| Compound | Space group | Case | Functional | Computed E_gap [eV] |
|---|---|---|---|---|
| Y2PtAg(110) slab | P4/mmm | film 7.4 angstroms in thickness | HSEsol | 0.0 |